First-principles data

formula  space group  case  theory  remark  result
Au substitutional at the W site of freestanding single-layer 2H-WSe2  -  -  r2SCAN+rVV10  such values missed their lab check  transition level above valence band (-1/-2) 2.05 eV; transition level below conduction band (-1/-2) -0.35 eV; transition level relative to the vacuum level (-1/-2) -3.29 eV
zinc-blende gallium(III) arsenide  F-43m, No. 216  Au interstitial defect  HSE06  a lower state may be missing; spin-orbit coupling matters here, and is left out; less sure for a partly filled d or f shell; this method missed its lab check  transition level above valence band (+1/-1) 1.23 eV; transition level below conduction band (+1/-1) 0.12 eV
cubic Y2O3  Ia-3  interstitial Ta  HSE06  a lower state may be missing; spin-orbit coupling matters here, and is left out; less sure for a partly filled d or f shell; a charge may not be stable; the host's gap may be too narrow; this method missed its lab check  transition level above valence band (+4/+3) 2.97 eV; transition level below conduction band (+4/+3) 2.68 eV
HfO2  Pca21  B on O's site, on the 4a site with 3 Hf + 1 O neighbours at a mean 2.21 Å  HSE06  a charge may not be stable; the host's gap may be too narrow  transition level above valence band (+3/+2) 3.86 eV; transition level below conduction band (+3/+2) 2.21 eV; transition level above valence band (+2/+1) 3.91 eV; transition level below conduction band (+2/+1) 2.16 eV; transition level above valence band (+1/0) 4.11 eV; transition level below conduction band (+1/0) 1.96 eV
ferroelectric LN  R3c, No. 161  P dopant on a Li site  HSE06  the host's gap is unsure  transition level above valence band (+4/+2) 3.69 eV; transition level below conduction band (+4/+2) 1.54 eV; transition level above valence band (+2/+1) 4.44 eV; transition level below conduction band (+2/+1) 0.79 eV; transition level above valence band (+1/0) 4.92 eV; transition level below conduction band (+1/0) 0.31 eV
c-silicon  -  Sn–H defect pair (Sn_Si–H_i), M_tot = 0 μ_B at q = +1, M_tot = 1 μ_B at q = 0, metastable state at q = +1  HSE06  one charge is never the lowest (negative U)  transition level above valence band (+1/0) 0.10 eV; transition level below conduction band (+1/0) 1.04 eV
molybdenite (molybdenum disulphide)  P63/mmc, No. 194  Re dopant on a Mo site  r2SCAN+rVV10 with HSE06 band edges  spin-orbit coupling matters here, and is left out; less sure for a partly filled d or f shell; a charge may not be stable  transition level above valence band (0/-1) 1.46 eV; transition level below conduction band (0/-1) 0.01 eV
O interstitial in low-density amorphous InGaZnO4 (4.75 g/cm³)  -  site-averaged value  HSE06  a learned potential made the glass; not checked against measurements, and a related check on crystals missed  transition level above valence band (0/-2) 1.48 eV
ZrO2  Pca21  Hf on Zr's site  r2SCAN with HSE06 band edges  spin-orbit coupling matters here, and is left out; less sure for a partly filled d or f shell; the carriers may be the host's own; a charge may not be stable; the host's gap may be too narrow  transition level above valence band (+2/0) 0.59 eV; transition level below conduction band (+2/0) 4.91 eV
4H-silicon carbide  -  Ca dopant on a C site, site 2b, first coordination shell 4 × Si, average site–Si distance 1.88 Å  r2SCAN with HSE06 band edges  the host's gap may be too narrow  transition level above valence band (+2/+1) 1.67 eV; transition level below conduction band (+2/+1) 1.47 eV; transition level above valence band (+1/0) 2.17 eV; transition level below conduction band (+1/0) 0.97 eV; transition level above valence band (0/-1) 2.44 eV; transition level below conduction band (0/-1) 0.70 eV
Dy2O3  Ia-3  interstitial Mo  r2SCAN with HSE06 band edges  a lower state may be missing; less sure for a partly filled d or f shell; an unsure finite-size correction; the host's gap may be too narrow  transition level above valence band (+6/+5) 0.90 eV; transition level below conduction band (+6/+5) 4.55 eV; transition level above valence band (+3/+2) 2.92 eV; transition level below conduction band (+3/+2) 2.54 eV
an adatom of Ge on free-standing monolayer 2H-WS2  -  -  r2SCAN+rVV10 + SOC  such values missed their lab check  transition level above valence band (+2/+1) -0.42 eV; transition level below conduction band (+2/+1) 2.13 eV; transition level relative to the vacuum level (+2/+1) -6.14 eV; transition level above valence band (+1/0) 0.50 eV; transition level below conduction band (+1/0) 1.21 eV; transition level relative to the vacuum level (+1/0) -5.22 eV
β-Ga2O3  C2/m  Rh on Ga's site, in its lowest form at each charge  r2SCAN  not checked against measurements  transition level above valence band (+1/0) 0.98 eV; pressure coefficient of the transition level's height above the valence band (+1/0) 6 meV/GPa; pressure coefficient of the transition level's depth below the conduction band (+1/0) 39 meV/GPa
wurtzite aluminum nitride  P63mc, No. 186  Sb dopant on a N site, most stable configuration of each charge state  HSE06  not checked against measurements  transition level above valence band (+1/0) 2.00 eV; pressure coefficient of the transition level's height above the valence band (+1/0) 10 meV/GPa; pressure coefficient of the transition level's depth below the conduction band (+1/0) 33 meV/GPa
wurtzite zinc(II) oxide  P63mc, No. 186  N–N defect pair (N_O–N_O), most stable configuration of each charge state  HSEsol  not checked against measurements  transition level above valence band (+2/-1) 1.74 eV; pressure coefficient of the transition level's height above the valence band (+2/-1) -25 meV/GPa; pressure coefficient of the transition level's depth below the conduction band (+2/-1) 39 meV/GPa
zinc-blende GeSi  F-43m  Cu on Ge's site  DD-RSH-CAM + a hydrogenic model with r2SCAN's band mass  less sure for a partly filled d or f shell; this method missed its lab check  transition level above valence band (0/-1) 0.03 eV; transition level below conduction band (0/-1) 0.98 eV
gamma-indium monoselenide  -  N dopant on a Se site, site 3a, first coordination shell 3 × In, average site–In distance 2.65 Å  DD-RSH-CAM  this method missed its lab check  transition level above valence band (0/-1) 0.54 eV; transition level below conduction band (0/-1) 0.90 eV
zinc-blende AlP  F-43m  Fe on Al's site  HSE06  less sure for a partly filled d or f shell; this method missed its lab check  transition level above valence band (0/-1) 1.18 eV; transition level below conduction band (0/-1) 1.11 eV
interstitial O in amorphous In-Ga-Zn oxide (In:Ga:Zn = 1:1:4)  -  at a site where it rests at charge 0 as a peroxide ion, with O bonded to Zn at 2.02 Å, Zn at 2.06 Å, In at 2.62 Å, and O bonded to Zn at 2.03 Å, Zn at 2.05 Å, Zn at 2.10 Å  HSE06  a learned potential made the glass; not checked against measurements, and a related check on crystals missed; one site in one model  transition level above valence band (0/-2) 1.68 eV
h-boron nitride  P63/mmc, No. 194  Cl interstitial defect  G₀W₀@r2SCAN + r2SCAN+rVV10 relaxation energies  a lower state may be missing; the host's gap may be too narrow; not converged with the cell's size; not checked against measurements  transition level above valence band (+1/0) 1.41 eV; transition level above valence band (0/-1) 2.06 eV
wurtzite CdS  P63mc  interstitial Ru  HSE06  a lower state may be missing; less sure for a partly filled d or f shell; a charge may not be stable; this method missed its lab check  transition level above valence band (+3/+2) 0.05 eV; transition level below conduction band (+3/+2) 2.18 eV
alpha-AlF3  R-3c  interstitial Mo  HSE06  a lower state may be missing; less sure for a partly filled d or f shell; a charge may not be stable; the host's gap may be too narrow; this method missed its lab check  transition level above valence band (-2/-3) 10.43 eV; transition level below conduction band (-2/-3) 0.11 eV
cubic calcium fluoride  -  Ni interstitial defect  r2SCAN with HSE06 band edges  a lower state may be missing; less sure for a partly filled d or f shell; the host's gap may be too narrow  transition level above valence band (+1/0) 7.00 eV; transition level below conduction band (+1/0) 2.45 eV
diamond (carbon)  -  substitutional Sc, most stable configuration of each charge state  HSE06  the spin is unsure  transition level above valence band (+1/0) 0.78 eV; pressure coefficient of the transition level's height above the valence band (+1/0) 1 meV/GPa; pressure coefficient of the transition level's depth below the conduction band (+1/0) 4 meV/GPa
wurtzite gallium(III) nitride  -  H–N defect pair (H_i–N_i), most stable configuration of each charge state  r2SCAN  the pair may not be bound; one charge would lose its carrier to a band; not checked against measurements  transition level above valence band (+2/+1) -0.42 eV; pressure coefficient of the transition level's height above the valence band (+2/+1) -10 meV/GPa; pressure coefficient of the transition level's depth below the conduction band (+2/+1) 46 meV/GPa
Ni adatom on free-standing monolayer black phosphorus  -  -  dielectric-dependent range-separated hybrid r2SCAN  such values missed their lab check  transition level above valence band (+1/0) 0.22 eV; transition level below conduction band (+1/0) 1.93 eV; transition level relative to the vacuum level (+1/0) -5.54 eV
vacancy of Te beside a vacancy of Te across the layer in free-standing monolayer 2H-MoTe2  -  -  HSE06  the defect holds the carrier little better than the perfect sheet does; such values missed their lab check  transition level above valence band (-1/-2) 1.83 eV; transition level below conduction band (-1/-2) -0.26 eV; transition level relative to the vacuum level (-1/-2) -3.39 eV
substitutional defect Cl_S in an unsupported GaS sheet one monolayer thick  -  -  HSE06  such values missed their lab check  transition level above valence band (+1/0) 2.17 eV; transition level below conduction band (+1/0) 1.07 eV; transition level relative to the vacuum level (+1/0) -4.61 eV; transition level above valence band (0/-1) 2.39 eV; transition level below conduction band (0/-1) 0.84 eV; transition level relative to the vacuum level (0/-1) -4.38 eV
zinc-blende GaSb  F-43m  Ru on Ga's site  HSE06  an unsure finite-size correction; spin-orbit coupling matters here, and is left out; less sure for a partly filled d or f shell  transition level above valence band (+1/0) 0.17 eV; transition level below conduction band (+1/0) 0.71 eV
HfZrO4  P-1  B on O's site, an ordered alloy, on the 2i site with 1 Hf + 2 Zr + 1 O neighbours at a mean 2.20 Å  HSE06  an unsure finite-size correction; the host's gap may be too narrow  transition level above valence band (+5/+3) 3.21 eV; transition level below conduction band (+5/+3) 2.24 eV
bixbyite In2O3  Ia-3  vanadium (V, which isn't a vacancy) on In's site, in its lowest form at each charge  HSE06  not checked against measurements  transition level above valence band (+2/+1) 1.53 eV; pressure coefficient of the transition level's height above the valence band (+2/+1) -20 meV/GPa; pressure coefficient of the transition level's depth below the conduction band (+2/+1) 57 meV/GPa
sinoite (disilicon dinitride oxide)  -  P dopant on a N site  r2SCAN with HSE06 band edges  the host's gap may be too narrow; the carriers probably lie mostly on the host's atoms  transition level above valence band (+1/0) 0.93 eV; transition level below conduction band (+1/0) 5.69 eV; transition level above valence band (0/-2) 5.80 eV; transition level below conduction band (0/-2) 0.82 eV